V2ReAl (space group P42/mmc) / r2SCAN / formation energy -0.37 eV per atom
YI3O9 (space group P21/c, No. 14) / r2SCAN / shear modulus (Hill average) 24.73 GPa / Young's modulus (Hill average) 57.35 GPa / Poisson's ratio (Hill average) 0.160 / longitudinal speed of sound in a polycrystal 3.445 km/s / transverse speed of sound in a polycrystal 2.192 km/s
FeTi2Ga2 (space group P4/mbm, No. 127) / rSCAN / net magnetic moment 0.24 μB per atom
Cu4ZnCdSi2S4Se4 (space group P1, No. 1), under uniaxial strain of +1% in the [010] direction, other dimensions fixed / PBEsol / mean electron effective mass 0.12 electron masses
cubic perovskite strontium nickelate / HSE06 (remark: doubtful) / largest spin moment on one atom 1.034 μB
Ti3O (space group R32, No. 155), at 4 GPa / PBEsol / density of states within about 0.4 eV of the Fermi level 0.705 states/eV per atom
In6CN2 (space group C2/m), on the lattice of Sc6CN2 / optB88-vdW / density of states within about 0.2 eV of the Fermi level 0.262 states/eV per atom
Cs2MnI6 (space group Fm-3m, No. 225) / optB86b-vdW / largest spin moment on one atom 3.270 μB
Ca6In2O (space group Fm-3m), +1% biaxial strain in the (110) plane / LDA / density of states within about 0.2 eV of the Fermi level 1.083 states/eV per atom
MgHgZn2TeSe3 (space group P1, No. 1) / r2SCAN / volume 26.6 Å³ per atom
BaMgCu5P2 (space group P4/mmm) / HSE06 / theoretical band gap 0.00 eV
Hf6ZnAl5 (space group Cmmm, No. 65) / BEEF-vdW (remark: doubtful: it includes the strain energy of another functional's geometry) / formation energy -0.31 eV per atom
Pt5Sn2 (space group P4/mmm, No. 123) / HSE06 / density of states within about 0.2 eV of the Fermi level 0.156 states/eV per atom / shear modulus (Hill average) 67.50 GPa / Young's modulus (Hill average) 181.6 GPa / elastic constant C11 261.7 GPa / elastic constant C12 145.6 GPa / elastic constant C13 174.2 GPa
Sn6Pb5Si5 (space group P3m1, No. 156) / TPSS (remark: doubtful: it includes the strain energy of another functional's geometry) / formation energy 0.36 eV per atom
Ba2SrScTi2O9 (space group P-3m1) / HSEsol / density of states within about 0.4 eV of the Fermi level 0.392 states/eV per atom
Zr2AuIn3 (space group R-3m) / PET-OMat-S (machine-learned potential) / volume 21.5 Å³ per atom
ZrMoGaC (space group P3m1, No. 156) / PBEsol / volume 14.6 Å³ per atom
RbCO (space group I4/mmm, No. 139) / r2SCAN+rVV10 / formation energy -0.98 eV per atom
LiSb3O4Br2 (space group Amm2, No. 38), -1% (100) biaxial strain / r2SCAN / mean electron effective mass 0.57 electron masses
Nb5MoCo4 (space group P4/mmm, No. 123) / PBEsol / volume 14.3 Å³ per atom
CaSnSb2O8 (space group C2/m), on the lattice of SrSnSb2O8 / PBEsol (remark: doubtful) / hole mass (harmonic mean over directions) 2.562 m_e
Mo2Ag2NiAl3 (space group P4mm, No. 99) / BEEF-vdW / theoretical band gap 0.00 eV
IrPd2 (space group I4/mmm, No. 139) / r2SCAN / bulk modulus 238 GPa
PbSrZr2O6 (space group P4/mmm), at 6 GPa / PET-OMAD-S (machine-learned potential) / volume 13.6 Å³ per atom